{"compound": "Mg4Zn3O7", "space_group": "Imm2", "system": "N substituting for O (site 4 of 7), 14.3% N", "method": "vdW-DF2", "calculated widest gap near the Fermi level [eV]": 1.567, "calculated gap between filled and empty levels [eV]": 0.000}